First-principles data

α-Al₂O₃ (space group R3̄c, rhombohedral), Co substitutional on Al, charge -2, spin 1, about C3 symmetry, nucleus: Co with 6 O at 2.04 to 2.18 Å, part of the defect and with the most spin by r2SCAN on HSE06 geometries (remark: not checked against measurements) → CQ(⁵⁹Co) 9.02 MHz
Al-site Sn at the [11̄0] symmetric tilt Σ3 (111) grain boundary in CsCl-type NiAl, solute at the most compressed Al site of the GB, 1 atom per 0.57 nm² by r2SCAN meta-GGA (remark: not checked against measurements) → ΔE_seg from a substitutional site in bulk NiAl (negative = attractive) -0.04 eV
amorphous oxide of In and Zn in the atomic ratio 1:5, O atom (bonded to 1 In and 3 Zn; 3.74 Å from the defect) at an O vacancy (charge 0; the missing O was bonded to 2 In and 2 Zn; nearest metals In at 1.7 Å, Zn at 1.9 Å, Zn at 2.1 Å, In at 2.9 Å and Zn at 3.2 Å) by r2SCAN meta-GGA (remark: such values missed their lab check; a learned potential made the glass; it may ionize in a larger cell) → ¹⁷O quadrupole coupling C_Q (eQV_zz/h) 2.61 MHz, electric field gradient asymmetry parameter 0.10
NiCp2 adsorbed on bare monoclinic ZrO2(-111), molecular adsorption, coverage 0.75 nm⁻² by ωB97M-V//r2SCAN+rVV10 (remark: not checked against measurements) → ΔE_ads (negative means binding) -1.09 eV
the aqueous cleavage of the Si-O bond of SiF3-OSi(OH)3 (a cluster model of SiO2) by acid hydrolysis with H3O⁺, no further explicit waters, etchant at 1 mol/L, associative path by ωB97M-V/SMD//B3LYP-D4 (remark: this method missed its lab check; with so few waters the separated reactants lie too high, so the etchant seems too reactive) → ΔE_elec of the reactant complex vs. separated reactants -33.4 kJ mol⁻¹, relative electronic energy of TS1 (Si–O formation and H transfer, separated reactants set to zero) 71.0 kJ mol⁻¹, electronic energy of the adduct intermediate relative to the separated reactants 21.9 kJ mol⁻¹, electronic energy ΔEel of the second TS (H transfer with rupture of the Si–O bond) referenced to the infinitely separated reactants 40.5 kJ mol⁻¹, electronic energy of the post-reactive complex measured from the reactants at infinite separation 18.9 kJ mol⁻¹
hydrogen-passivated Ge(100)-2×1 surface with one hydrogen atom on each dimer atom, etch step (*Ge)2(*GeH)GeH + Br(g) → (*Ge)2(*GeH)Ge• + HBr(g) (Br• taking H), in-plane cell area of 1.28 nm² by HSE06-D3(BJ)//r2SCAN+rVV10 with a ωB97M-V cluster correction (remark: r2SCAN+rVV10 missed its lab check on barriers; no saddle was found; semilocal DFT tends to lower or remove radicals' barriers; the barrier from the intact adsorbed state is unknown; the path is probably at a poor site) → overall energy barrier (largest increase from any state to a subsequent one, including desorption) 0.22 eV
H diffusion along the Rh(111)/β-Si₃N₄(0001) coincidence interface, 25:3 lattice match, 30° rotation, strains of 2% and 2% in Si₃N₄ by DFT (PBEsol) (remark: the same calculation in r2SCAN missed its lab check; an idealized interface) → segregation energy relative to the most stable site in bulk Rh (negative = favourable) -0.61 eV
alpha-cristobalite SiO₂ (101) surface carrying 4.9 × 10¹⁴ single silanols/cm², band of the scissor of CH2 bonded to C and O (one mode per cell) at the reacting site after the step O-H* + SiMe3(OEt) → O-SiMe2(OEt)* + CH4, simulation cell of 1.6 nm² by DFT (PBEsol) (remark: such values missed their lab check in r2SCAN+rVV10; the product may have lower forms) → harmonic frequency 1439 cm^-1
cluster of 3 Ta atoms on the 2×1-reconstructed Si(100) surface with one H adsorbed on each dimer atom, putative ground state, reactive adsorption included by rev-vdW-DF2 (remark: the same calculation in r2SCAN+rVV10 missed its lab check; an atom lies within the surface; includes the cost of raising sunken adatoms to the surface; it reacts with the surface, and a lower structure may well be missing) → Eb = [n E_adatom/slab − E_cluster/slab − (n − 1) E_slab]/n 1.33 eV
β-Si₃N₄, Rh substitutional on Si, charge 0, spin 1/2, about Cs symmetry, nucleus: Si with 4 N at 1.69 to 1.74 Å, 3.13 Å from the atom with the most spin, mean of 2 alike by PBEsol on HSE06 geometries → spin density integrated over the atom's Voronoi cell 0.011 electrons
BiSbTe₃ (space group P2/m, monoclinic), Re substitutional on Sb, chemically ordered alloy by HSE06 hybrid DFT (remark: an unsure finite-size correction; this method missed its lab check on levels) → E_ZPL (hole capture, initial charge 0) 0.46 eV, structural relaxation energy after a defect of charge 0 captures a hole 0.08 eV, emission maximum assuming radiative hole capture by a center of charge 0 0.38 eV, emission FWHM at 300 K for hole capture in charge state 0 0.15 eV
(2×2) phase of fcc-site O on Pt(111) at 1/4 ML coverage, C atom (in C10H9Ru; bonded to 2 C and Ru, and to Pt of the surface) of the adsorbed product of the step RuCp2 → C10H9Ru* + H* (RuCp2 dissociates at a C-H bond of a ring), 0.94 nm⁻² coverage by RPBE ΔSCF on r2SCAN+rVV10 geometries (remark: its lab check passed, but had no case like this; the program warned about the relaxation's electronic state; the product may have lower forms) → BE(C 1s) relative to the Fermi edge with single-line experimental calibration 284.32 eV